{"formula": "Pt2Ge3", "sg": "Pnma", "case": "interstitial H", "xc": "r2SCAN meta-GGA", "binding energy of one added H atom [eV]": -0.52, "volume that one added H atom takes up [Å³]": 2.5, "change of the cell's net moment with one H atom added [μB]": 0.00}
{"formula": "PaCoAs", "sg": "P3m1", "case": "interstitial H", "xc": "r2SCAN meta-GGA", "binding energy of one added H atom [eV]": 0.86, "volume that one added H atom takes up [Å³]": 2.3, "change of the cell's net moment with one H atom added [μB]": 1.33}
{"formula": "Al9Co3Nd2", "sg": "Cmcm, orthorhombic", "case": "interstitial hydrogen", "xc": "r2SCAN meta-GGA", "remark": "4f moments left out", "binding energy of one added H atom [eV]": 0.45, "volume that one added H atom takes up [Å³]": 0.8, "change of the cell's net moment with one H atom added [μB]": 0.00}
{"formula": "GaPt3Ca3", "sg": "Cmcm, orthorhombic", "case": "interstitial hydrogen", "xc": "r2SCAN meta-GGA", "binding energy of one added H atom [eV]": 0.46, "volume that one added H atom takes up [Å³]": 2.8, "change of the cell's net moment with one H atom added [μB]": 0.00}
{"formula": "Ru2Si3", "sg": "Pbcn, orthorhombic", "case": "interstitial hydrogen", "xc": "r2SCAN meta-GGA", "remark": "may include the filling of a band", "binding energy of one added H atom [eV]": -0.92}
{"formula": "Fe2Co3", "sg": "I4/mmm", "case": "interstitial H", "xc": "r2SCAN meta-GGA", "binding energy of one added H atom [eV]": -0.61, "volume that one added H atom takes up [Å³]": 2.5}
{"formula": "GaN", "case": "interstitial hydrogen", "xc": "r2SCAN meta-GGA", "binding energy of one added H atom [eV]": -2.72, "volume that one added H atom takes up [Å³]": 9.3, "change of the cell's net moment with one H atom added [μB]": 0.97}
{"formula": "Al7C3N3", "sg": "P6_3mc, hexagonal", "case": "interstitial hydrogen", "xc": "r2SCAN meta-GGA", "binding energy of one added H atom [eV]": 0.22, "volume that one added H atom takes up [Å³]": 1.1, "change of the cell's net moment with one H atom added [μB]": 0.00}
{"formula": "Hf3C2O", "sg": "C2/m", "case": "interstitial H", "xc": "r2SCAN meta-GGA", "binding energy of one added H atom [eV]": -0.46, "volume that one added H atom takes up [Å³]": 3.5, "change of the cell's net moment with one H atom added [μB]": 0.00}
{"formula": "InSc3N2", "sg": "P6_3/mmc, hexagonal", "case": "interstitial hydrogen", "xc": "r2SCAN meta-GGA", "binding energy of one added H atom [eV]": 0.15, "volume that one added H atom takes up [Å³]": 2.2, "change of the cell's net moment with one H atom added [μB]": 0.00}
{"formula": "AlN", "case": "interstitial hydrogen", "xc": "r2SCAN meta-GGA", "binding energy of one added H atom [eV]": -2.97, "volume that one added H atom takes up [Å³]": 2.3, "change of the cell's net moment with one H atom added [μB]": 1}
{"formula": "NiTm2As2", "sg": "P6_3/mmc, hexagonal", "case": "interstitial hydrogen", "xc": "r2SCAN meta-GGA", "remark": "4f moments left out", "binding energy of one added H atom [eV]": -0.03, "volume that one added H atom takes up [Å³]": 0.2, "change of the cell's net moment with one H atom added [μB]": 0.00}
{"formula": "GdBaO2", "sg": "R-3m, rhombohedral", "case": "interstitial hydrogen", "xc": "r2SCAN meta-GGA", "binding energy of one added H atom [eV]": 0.26, "volume that one added H atom takes up [Å³]": 6.2, "change of the cell's net moment with one H atom added [μB]": 0.26}
{"formula": "Zr5HfN3", "sg": "Cmmm, orthorhombic", "case": "interstitial hydrogen", "xc": "r2SCAN meta-GGA", "binding energy of one added H atom [eV]": 0.62, "volume that one added H atom takes up [Å³]": -0.8, "change of the cell's net moment with one H atom added [μB]": 0.00}
{"formula": "V3B2", "sg": "P4/mbm", "case": "interstitial H", "xc": "r2SCAN meta-GGA", "binding energy of one added H atom [eV]": 0.08, "volume that one added H atom takes up [Å³]": 2.3, "change of the cell's net moment with one H atom added [μB]": 0.00}
{"formula": "Mg2Cu3Zn", "sg": "P63/mmc", "case": "interstitial H", "xc": "r2SCAN meta-GGA", "binding energy of one added H atom [eV]": -0.25, "volume that one added H atom takes up [Å³]": 4.1, "change of the cell's net moment with one H atom added [μB]": 0.00}
{"formula": "AlNb2B6", "sg": "P6/mmm, hexagonal", "case": "interstitial hydrogen", "xc": "r2SCAN meta-GGA", "binding energy of one added H atom [eV]": -1.95, "volume that one added H atom takes up [Å³]": 3.2, "change of the cell's net moment with one H atom added [μB]": 0.00}
{"formula": "Zr3MgO", "sg": "Cmcm, orthorhombic", "case": "interstitial hydrogen", "xc": "r2SCAN meta-GGA", "binding energy of one added H atom [eV]": 0.89, "volume that one added H atom takes up [Å³]": 1.5, "change of the cell's net moment with one H atom added [μB]": 0.00}
{"formula": "Hf5O2N5", "sg": "C2/m, monoclinic", "case": "interstitial hydrogen", "xc": "r2SCAN meta-GGA", "binding energy of one added H atom [eV]": -0.45, "volume that one added H atom takes up [Å³]": 2.3, "change of the cell's net moment with one H atom added [μB]": 0.00}
{"formula": "Ga5NiGd", "sg": "P4/mmm, tetragonal", "case": "interstitial hydrogen", "xc": "r2SCAN meta-GGA", "binding energy of one added H atom [eV]": -0.54, "volume that one added H atom takes up [Å³]": 4.3, "change of the cell's net moment with one H atom added [μB]": 0.00}
{"formula": "Cd3MgTe4", "sg": "Amm2, orthorhombic", "case": "interstitial hydrogen", "xc": "r²SCAN+rVV10", "binding energy of one added H atom [eV]": -1.93, "volume that one added H atom takes up [Å³]": 3.0, "change of the cell's net moment with one H atom added [μB]": 1}
{"formula": "ScO", "sg": "Pmmn, orthorhombic", "case": "interstitial hydrogen", "xc": "r2SCAN meta-GGA", "binding energy of one added H atom [eV]": 0.98, "volume that one added H atom takes up [Å³]": 2.8, "change of the cell's net moment with one H atom added [μB]": 0.00}
{"formula": "Sc2AsS", "sg": "R-3m, rhombohedral", "case": "interstitial hydrogen", "xc": "DFT (PBEsol)", "binding energy of one added H atom [eV]": -0.72, "volume that one added H atom takes up [Å³]": 3.7, "change of the cell's net moment with one H atom added [μB]": 0.00}
{"formula": "Pd7Au5", "sg": "C2/m", "case": "interstitial H", "xc": "r2SCAN meta-GGA", "binding energy of one added H atom [eV]": 0.21, "volume that one added H atom takes up [Å³]": 3.6, "change of the cell's net moment with one H atom added [μB]": 0.00}